Simulation summary

Al3Zr (zirconium trialuminide) (Pm-3m, No. 221), randomly distributed Al_Zr substitutional defects, 5.8 per 100 lattice sites, or 23% of the Zr sites
functional: PBEsol
minimum Zr–Zr nearest-neighbor distance: 3.95 Å
minimum interatomic distance r_min for Zr-Al pairs: 2.81 Å
minimum Al–Al nearest-neighbor distance: 2.76 Å